| Crystal | Case | Functional | Remark | Result |
|---|---|---|---|---|
| Ga on Si's site near the interface of SiO2 on the polar faces of GaN | 3.5 Å into the amorphous SiO2 from interface 1, the Ga face, (0001), of GaN against SiO2, at a site bonded to 4 O | r2SCAN | one site in one model; the same calculation in HSE06 missed its lab check | defect transition level (0/-1) above EV of GaN 0.14 eV |
| near-interfacial nitrogen vacancy in the Al2SiO5/GaN(0001) system | GaN side of interface 1, the Ga-face (0001) of GaN facing Al2SiO5, 1.5 Å in, 4 Ga neighbours | TASK | one site in one model; a metastable level in HSE06; the defect moves or rebonds away from this site; the same calculation in HSE06 missed its lab check | defect transition level (+1/0) above EV of GaN 2.87 eV |
| a Ga vacancy near the interface of HfO2 on GaN(0001) | 4.2 Å into the GaN from interface 2, the N face, (000-1), of GaN against HfO2, at a site bonded to 4 N | TASK | one site in one model; a metastable level in HSE06; the defect moves or rebonds away from this site; includes a wider rearrangement of the stack; the same calculation in HSE06 missed its lab check | defect transition level (+3/+2) above EV of GaN 1.54 eV; defect transition level (+3/0) above EV of GaN 0.72 eV |
| a Si dangling bond (backed by three N) with added Br near the interface of Si3N4 on the polar faces of GaN | 1.0 Å into the amorphous Si3N4 from interface 2, the N face, (000-1), of GaN against Si3N4 | HSE06 | one site in one model; a lower structure may be missing; the defect moves or rebonds away from this site; this method missed its lab check | defect transition level (+1/0) above EV of GaN 1.72 eV |